DFT results

Ag(BF4)F (space group P4/n, no. 85) | r²SCAN | shear modulus: 13 GPa | E-modulus: 35 GPa
MgGeP2 (space group Pna21, no. 33) | HSE | computed electronic band gap: 2.1 eV; vs experiment: MgGeP2 (sphalerite, F-43m): band gap = 2.0 eV
Ti3ZnN (space group Cmcm, no. 63), (0 1 0) slab | r²SCAN | surface energy: 1.9 J/m^2
CSb7 (space group R3m, no. 160) | r2SCAN+rVV10 | density: 6.24 g/cm³ | ΔE vs. competing phases: 454 meV/atom | E_coh per atom: 2.96 eV atom⁻¹ | DOS(EF): 0.28 per eV per atom
Sc3N (space group P-3m1, no. 164), (10-10) slab | r²SCAN | work function: 3.4 eV
Co3Si5 (space group I4/m, no. 87) | r²SCAN (remark: the magnetic order is undecided) | maximum local magnetic moment: 0.49 Bohr magnetons | saturation magnetic polarisation Js: 0.04 T | modulus of the electron spin polarization P(EF): 1 % | energy change from FM to the most stable non-FM ordering: 1 meV per magnetic atom
C54 TiGe2 | r²SCAN | magnetization M: 0.0 μ_B/atom
Cr2Se2S (space group Pbcn) | r2SCAN+rVV10 | formation enthalpy: -0.9 eV atom⁻¹
RbK2LiGe2Si2 (space group Pnma, no. 62) | r²SCAN | density: 2.59 g/cm³ | ΔE vs. competing phases: 7 meV/atom | E_coh per atom: 2.88 eV atom⁻¹
V2OCl4 (space group Pmmn, no. 59) | r2SCAN+U+rVV10 | density: 2.78 g/cm³ | ΔE vs. competing phases: 27 meV/atom
BiInWSe5 (space group P21/c, no. 14) | r2SCAN+rVV10 | formation enthalpy: -0.5 eV atom⁻¹
Sc2Zr9TiB24 (space group P6/mmm) | r²SCAN | magnetization M: 0.0 μ_B/atom
ThFe2GaC (space group Cmcm, no. 63) | r²SCAN | maximum local magnetic moment: 2.36 Bohr magnetons | saturation magnetic polarisation Js: 0.00 T | modulus of the electron spin polarization P(EF): 0.00 % | energy change from FM to the most stable non-FM ordering: -109 meV per magnetic atom
Bh CoPt (space group P-6m2) | r²SCAN | shear modulus: 95 GPa | E-modulus: 252 GPa; vs experiment: CoPt (phase not stated): Young's modulus = 196.13 GPa (tempered after quenching, partly ordered)
Ni3GeO5 (space group C2/m, no. 12) | r2SCAN+U | formation enthalpy: -1.4 eV atom⁻¹
Zn4Sn5Sb6Te (space group F-43m, no. 216) | r2SCAN+rVV10 | magnetization M: 0.0 μ_B/atom
LaHfCoSi (space group P21/m, no. 11) | r²SCAN | formation enthalpy: -0.6 eV atom⁻¹
Fe2V2O7 (space group Fdd2, no. 43) | r2SCAN+U | density: 3.75 g/cm³
V3Si4O10F2 (space group C2/m) | r2SCAN+rVV10 | density: 3.40 g/cm³ | ΔE vs. competing phases: 7 meV/atom | E_coh per atom: 6.29 eV atom⁻¹
La2MoO6 (space group P-3, no. 147), (0001) slab | r²SCAN | surface energy: 0.7 J/m^2
Li2MoP5O15 (space group P21/m) | r2SCAN+U+rVV10 (remark: the magnetic order is undecided) | magnetization M: 0.1 μ_B/atom
Ta2Te5 (space group C2/m, no. 12) | r2SCAN+rVV10 | density: 8.73 g/cm³ | ΔE vs. competing phases: 40 meV/atom | E_coh per atom: 4.51 eV atom⁻¹ | DOS(EF): 0.50 per eV per atom
SrGa2O3Cl2 (space group P-3, no. 147) | r2SCANh | magnetization M: 0.0 μ_B/atom
HfZr3W2Re6 (space group P3m1) | r²SCAN | density: 15.21 g/cm³ | ΔE vs. competing phases: 8 meV/atom | E_coh per atom: 7.40 eV atom⁻¹ | DOS(EF): 0.85 per eV per atom